ωB97M-V/SMD//B3LYP-D4 with no outer waters predicts that [In(OH)₄]⁻ dissolved in water (tetrahedral, spin multiplicity 1) has a lowest Wiberg index between indium and a hydroxo ligand of 0.54 and a largest In–O(hydroxo) Wiberg bond index of 0.55.